## ordered Ga₀.₅Al₀.₅N [R3m, rhombohedral], (11-20) surface plane, thickness t = 4.7 Å
PBEsol results
electron affinity: 4.02 eV

## TaWN₂ [Pmm2, orthorhombic], O_{N} center (site 2 of 6), 16.7% O doping
TPSS results
density of states within about 0.4 eV of the Fermi level: 0.453 states/eV per atom